Crystal; Symmetry; System; Theory; Remark; Result
amorphous InGaZnO4 of low density (4.75 g/cm³); -; "Ga atom (with a share of the trapped electrons; neighbours O at 1.84, 1.89 and 1.92 Å; nearest metal In at 2.62 Å; 3.68 Å from the defect) at interstitial H (charge -1; as a hydroxyl; nearest metals Ga at 2.4 Å, Zn at 2.5 Å, In at 2.5 Å, Zn at 3.0 Å and In at 3.0 Å)"; HSE06 on r²SCAN geometries; "such values missed their lab check; a learned potential made the glass; it may ionize in a larger cell; metals trap two of the electrons, and in HSE06 such forms are almost never as stable as charge +1"; "nuclear quadrupole coupling constant C_Q of ⁷¹Ga 18.4 MHz; electric field gradient asymmetry parameter 0.52"
dried non-crystalline SiO₂ featuring exposed, strained Si sites and free OH groups at an areal density of 1.4 nm⁻²; -; reaction Ru(tmm)(CO)3 → Ru(tmm)(CO)2* + CO (Ru(tmm)(CO)3 = tricarbonyl(trimethylenemethane)ruthenium), slab cell with a surface area of 1.45 nm²; rev-vdW-DF2//r²SCAN+rVV10; "not checked against measurements; one patch of a glass that a learned potential made; the slab has a lower form"; "ΔE_rxn (separated reactants → adsorbed products) 0.88 eV; reaction energy from the separated reactants to the separated products 1.01 eV; energy of desorption of the volatile product 0.14 eV"
Ru(0001) (clean surface); -; "O atom (bonded to C; one of 3 alike) of intact adsorbed W(CO)6, surface coverage 0.99 nm⁻²"; RPBE ΔSCF on r²SCAN+rVV10 geometries; "its lab check passed, but had no case like this; at best metastable, as a reacted form is lower; a charge-transfer final state, so the main line may lie higher"; O 1s XPS peak position on a Fermi-referenced binding-energy scale calibrated with one measured line 532.24 eV
gaseous NF3; -; name: nitrogen trifluoride; B2GP-PLYP-D3(BJ)//ωB97X-D3(BJ); -; vertical ionization potential 13.59 eV
amorphous Ga-Zn oxide (Ga:Zn = 5:1); -; "Ga atom (bonded to 5 O; 3.89 Å from the defect) at an O vacancy holding one H (charge -1; as H on metal; the missing O was bonded to 2 Ga and 2 Zn; nearest metals Ga at 1.4 Å, Ga at 1.7 Å, Ga at 2.1 Å, Ga at 3.0 Å and Ga at 3.6 Å)"; r2SCAN meta-GGA; "not checked against measurements; a learned potential made the glass; metals trap two of the electrons, and in HSE06 such forms are almost never as stable as charge +1; without the cell's charged background, about 0.2 eV higher per unit of positive charge; with the core hole its sign may differ"; "Ga 1s binding energy shift in the initial-state approximation, relative to the Ga mean in the pristine film -0.01 eV; initial-state ΔBE(Ga 1s) vs. the same atom without the defect 0.24 eV"
O vacancy with added F near the amorphous Al₂O₃/amorphous InGaZn₄O₇ interface; -; 1.9 Å into the a-Al₂O₃ from interface 1; HSE06 hybrid DFT; "one site in one model; a lower structure may be missing; not checked against measurements"; "binding energy versus interstitial F 3.7 Å into amorphous Al₂O₃, positive if bound, p-type limit with EF at the a-InGaZn₄O₇ VBM 0.89 eV; binding energy of F relative to interstitial F at 3.7 Å into the amorphous Al₂O₃, positive for bound, EF at the a-InGaZn₄O₇ midgap 1.47 eV; Eb(F) referenced to F interstitial 3.7 Å inside a-Al₂O₃, bound > 0, EF = EC of a-InGaZn₄O₇ 1.47 eV"
amorphous phase of In-Ga-Zn-O with 4:2:3 cation stoichiometry; -; "O atom (bonded to 2 In and 1 Ga; 2.89 Å from the defect) at an O vacancy (charge +2; the missing O was bonded to 3 In; nearest metals In at 2.3 Å, In at 2.4 Å, In at 2.7 Å, Ga at 3.0 Å and Zn at 3.1 Å)"; LAK on r²SCAN geometries; "such values missed their lab check; a learned potential made the glass; includes a lasting rearrangement of the glass"; oxygen-17 quadrupolar coupling C_Q 5.96 MHz
initially clean wurtzite ZnO(101̄0) surface after adsorption of 3.0 HBr molecules per nm²; -; reaction HBr(g) → HBr(surface, split or whole), A = 1.34 nm² per surface cell; r²SCAN+rVV10; not checked against measurements; "mean energy change of the reaction on going from zero to this coverage -2.55 eV; average ΔE of reaction over the coverage range from 1.5 per nm² to the present coverage -2.54 eV"
ordered Hf₀.₅Zr₀.₅O₂; Pc; aluminum incorporated on the zirconium sublattice, polar orthorhombic phase, Hf and Zr in alternate (001) planes, charge +1, spin 1, about C1 symmetry, nucleus: O with 1 Al at 2.03 Å and 2 Hf at 2.17 to 2.32 Å, with the most spin, mean of 2 alike; r²SCAN on HSE06 geometries; "a lower, rearranged state exists; in a test radical the isotropic part was over 25% off the all-electron value"; "isotropic hyperfine interaction with the oxygen-17 nucleus -46.1 MHz; oxygen-17 anisotropic hyperfine constant b, defined by A∥ = a + 2b -56.0 MHz"
Al3Sc; Pm-3m; P trapped at a vacancy of Al, P next to 4 Sc and 8 Al; r2SCAN meta-GGA; not checked against measurements; "binding energy of interstitial phosphorus to the vacancy excluding ZPE (positive for attraction) 3.03 eV; vacancy trapping energy of interstitial phosphorus with zero-point correction (positive when trapping is favorable) 3.05 eV"
RuCl(CO)* dissociation to RuCl* and CO* on the Al-terminated RuAl(100) surface at a precoverage of 5.6 I nm⁻²; -; lateral cell area: 1.07 nm²; rev-vdW-DF2; "this method puts whole depositions too far uphill; the surface itself rearranges"; surface reaction energy ΔE, each adsorbate in its own cell 0.97 eV
molybdenum; Im3̄m; V substituting for Mo at the unstable stacking fault for 1/2[111̄] slip on (112); PBEsol on r²SCAN geometries; not checked against measurements; "E_seg at the site nearest the fault plane, negative for binding 0.127 eV; segregation energy at the lowest-energy site near the fault (negative = bound) 0.074 eV"
polar orthorhombic (Pca21) ZrO2 with Ca on 3.12% of the cation sites and compensating vacancies on 1.56% of the O sites; -; clamped to the polar phase's (001) plane at +1% biaxial strain, in its own lowest orientation, one quasi-random Zr31CaO63 cell; r2SCAN meta-GGA; not checked against measurements; "smallest pseudocubic lattice constant 5.055 Å; intermediate-length cell edge in the pseudocubic setting 5.127 Å; maximum pseudocubic lattice parameter 5.341 Å"
Sn on Ga's site near the interface of amorphous SiO2 on amorphous InGaZnO4; -; 6.3 Å into the amorphous InGaZnO4 from interface 1; HSE06 hybrid DFT; "one site in one model; shallow levels aren't counted"; charge state stable throughout the band gap of amorphous InGaZnO₄ 1 e
the reaction CCHCHC(O)CHC* → CCHCHCCHC* + O* on Rh(111); -; -; harmonic transition-state theory on optB88-vdW//rev-vdW-DF2; the same calculation in rev-vdW-DF2 missed its lab check on barriers; "lg(k_fwd/s⁻¹) at 200 °C 4.8; lg(k_fwd/s⁻¹) at 300 °C 6.2; lg(k_fwd/s⁻¹) at 400 °C 7.3; log10 of the reverse rate coefficient in s⁻¹ per surface site at 300 °C, for unit coverages of the reacting species 3.2"
gas-phase dissociative ionization e⁻ + GeMe(NMe2) → Ge(NMe2)⁺ + CH3 + 2 e⁻; -; -; ωB97M-V//ωB97X-D3(BJ); not checked against measurements; thermodynamic energy threshold E_thr at 0 K 9.12 eV
O-transfer step from adsorbed WO₂I₂ to the W(110) surface, WO₂I₂* → WOI₂* + O*; -; -; harmonic transition-state theory on optB88-vdW//rev-vdW-DF2; the same calculation in rev-vdW-DF2 missed its lab check on barriers; "lg(k_fwd/s⁻¹) at 200 °C 6.3; lg(k_fwd/s⁻¹) at 300 °C 7.5; lg(k_fwd/s⁻¹) at 400 °C 8.4; log10 of the reverse rate coefficient in s⁻¹ per surface site at 300 °C, for unit coverages of the reacting species 4.1; log₁₀ of the surface reaction probability per collision from the gas phase at 300 °C 0.0"
aqueous cleavage of the Si-O bond of Si(OSi(OH)3)2(OH)-OSi(OH)3 (a cluster model of SiO2) by water; -; extra explicit H2O: 3, medium: pure water, mechanism: associative; LC-ωPBE-D3(BJ)/SMD//B3LYP-D4; "this method missed its lab check; in ωB97M-V/SMD it lies below a neighboring minimum, so is no barrier from that side"; first transition-state free energy with respect to infinitely separated reactants (silicon–oxygen bond formation and hydrogen transfer, 25 °C) 66.4 kJ/mol
moly disilicide; I4/mmm; C11b, uniaxial strain ⊥ (001), transverse lattice vectors fixed; r2SCAN meta-GGA; past the first instability in r2SCAN; "lowest phonon frequency at 12% tensile strain (small-supercell wavevectors, translational modes excluded, negative if imaginary) -1.84 THz; lowest phonon frequency at 15% tensile strain (small-supercell wavevectors, translational modes excluded, negative if imaginary) -3.17 THz"
oxygen vacancy (V_O) in amorphous indium gallium zinc oxide with In:Ga:Zn = 3:1:2; -; sample average; HSE06 + transition-state theory with r²SCAN prefactors; "a learned potential made the glass; not checked against measurements"; "log D (base 10, D in cm²/s) at 100 °C with EF pinned at the CBM and trapping in the 0 charge state -20.6; log D (base 10, D in cm²/s) at 200 °C with EF pinned at the CBM and trapping in the 0 charge state -16.5; log D (base 10, D in cm²/s) at 300 °C with EF pinned at the CBM and trapping in the 0 charge state -13.9; log D (base 10, D in cm²/s) at 400 °C with EF pinned at the CBM and trapping in the 0 charge state -12.0"
SrAg₂Si₂ (strontium silver silicide); I4/mmm; relaxed using the r2SCAN functional; r²SCAN with spin–orbit coupling + Boltzmann transport with a constant mean free path; not checked against measurements; "transverse ordinary magnetoresistance Δρ/ρ0 (three-axis mean, B × mean free path = 100 T·nm) 0.43 %; transverse ordinary magnetoresistance Δρ/ρ0 (three-axis mean, B × mean free path = 1000 T·nm) 19 %; longitudinal orbital magnetoresistance Δρ/ρ at Bℓ = 100 T nm, averaged over three axes 0.24 %; longitudinal orbital magnetoresistance Δρ/ρ at Bℓ = 1000 T nm, averaged over three axes 12 %"
F on O's site in amorphous In-Zn oxide (In:Zn = 1:2); -; at an O site originally bonded to Zn at 1.93 Å, Zn at 2.07 Å, Zn at 2.07 Å, Zn at 2.15 Å, Zn at 2.16 Å, Fermi level at the conduction band minimum, against ½F2 and ½O2; HSE06 (relaxed in HSE06); "a learned potential made the glass; not checked against measurements; one site in one model"; E_f (q = +1) -1.06 eV
loss of H⁺ from [Pd(C₃H₄N₂)(H₂O)₃]²⁺ to form [Pd(C₃H₄N₂)(OH)(H₂O)₂]⁺ in aqueous solution; -; ligand, in any protonation state: imidazole; ωB97M-V/SMD//B3LYP-D4 with 12 explicit outer waters; "this method missed its lab check; the method's mean absolute error on like measurements is 1.6 log units; a structure keeps a stray imaginary mode"; "ionisation constant pKa at 25 °C 4.6; standard reaction free energy ΔG° at 25 °C 26.4 kJ/mol"
a (001) superlattice of rutile TiO2 and GeO2; -; 2 and 2 cation planes in turn, stress-free, space group P-421m; r²SCAN+rVV10; not checked against measurements; "CN_eff(Ge) 6; maximum Ge displacement from the ideal position 0.02 Å; maximum O displacement from the ideal position 0.05 Å"